1. a-InGaZnO₄ (low density, 5.24 g/cc), O atom (bonded to 2 Ga and 1 Zn at 1.87 to 2.07 Å), undefected host, quenched structure no. 5: DFT-r2SCAN (remark: such values missed their lab check; a learned potential made the glass) quadrupole coupling C_Q of ¹⁷O 4.83 MHz, field-gradient asymmetry η 0.74